DFT results

WRu2Pt (space group #63) | PBEsol | atomic volume: 14.1 Å3/atom
ordered In0.75Ga0.25Sb (space group #38) | PBEsol | atomic volume: 35.0 Å3/atom
Y4CoPd (space group #15) | r2SCAN+rVV10 | atomic volume: 24.7 Å3/atom
AgZn2GaTe4 (space group Pm) | PET-MAD-S 1.6 (machine-learned potential) | atomic volume: 30.0 Å3/atom